Calculated properties

HSE06 run on diamond cubic Si (space group Fd-3m), substitutional Pt dopant paired with a Na interstitial defect, charge 0, spin 1/2, about C1 symmetry, nucleus: Si with 4 Si at 2.35 to 2.50 Å and 1 Na at 2.74 Å, 3.89 Å from the atom with the most spin (remark: the ground state is unsure; the isotropic part lacks core polarization) finished: isotropic hyperfine interaction with the ²⁹Si nucleus = -28.7 MHz, ²⁹Si anisotropic HFCC A_aniso (A∥ = A_iso + 2A_aniso) = -3.88 MHz
PBEsol on HSE06 geometries run on 4H-SiC (space group P6₃mc), Si-site vanadium, 4H polytype, charge -1, spin 1, on the quasi-cubic site of Si, about C3v symmetry, nucleus: Si with 4 C at 1.85 to 1.91 Å, 3.14 Å from the atom with the most spin, mean of 3 alike (remark: the isotropic part lacks core polarization) finished: isotropic hyperfine interaction with the ²⁹Si nucleus = -19.3 MHz, ²⁹Si anisotropic HFCC A_aniso (A∥ = A_iso + 2A_aniso) = -0.83 MHz
r2SCAN on HSE06 geometries run on zircon-type HfSiO₄, O-site F paired with Hf-site Ti, charge 0, spin 1/2, about Cs symmetry, nucleus: Si with 4 O at 1.63 to 1.64 Å, 3.58 Å from the atom with the most spin (remark: the isotropic part lacks core polarization) finished: isotropic hyperfine interaction with the ²⁹Si nucleus = -4.01 MHz, ²⁹Si anisotropic HFCC A_aniso (A∥ = A_iso + 2A_aniso) = -0.49 MHz
HSE06 run on β-Si₃N₄, Si on the N site paired with Si-site Ti, charge +3, spin 1, on the N site with 3 Si at a mean 1.74 Å, about Cs symmetry, nucleus: Si with 4 N at 1.70 to 1.76 Å, 2.8 Å from the atom with the most spin (remark: the isotropic part lacks core polarization) finished: isotropic hyperfine interaction with the ²⁹Si nucleus = -1.38 MHz, ²⁹Si anisotropic HFCC A_aniso (A∥ = A_iso + 2A_aniso) = -0.56 MHz
DD-PBE0 on HSE06 geometries run on α-quartz SiO2 (space group P3221), C on O's site next to Zr on Si's site, charge +1, spin 1/2, about C1 symmetry, nucleus: Si with 4 O at 1.59 to 1.65 Å, 2.73 Å from the atom with the most spin (remark: a lower, rearranged state exists; the isotropic part lacks core polarization) finished: isotropic hyperfine interaction with the ²⁹Si nucleus = -3.43 MHz, ²⁹Si anisotropic HFCC A_aniso (A∥ = A_iso + 2A_aniso) = -1.37 MHz